DFT results

1. H-terminated Si(110) except at the reaction site, reaction C2H4(g) → C2H4* (addition to dangling bonds; one C atom bonds to each site) at two top atoms that face each other across a trough (bare Si and bare Si), 1.25 nm² cell: r²SCAN+rVV10 difference in zero-point energy between the product and the separated reactants (product minus reactants) 0.12 eV